DFT results

According to HSE06+D3(BJ), C2I4O2Pt2 [C2/c] (at 4 GPa) has a calculated band gap of 2.17 eV.